According to HSE06+D3, triclinic HfZrTi₂S₈ (space group P-1) (remark: doubtful: the cell and its end members may not have kept one structure) has a ΔE_mix vs. C2/m ZrTiS₄ and C2/m HfTiS₄ of 0.364 meV per atom.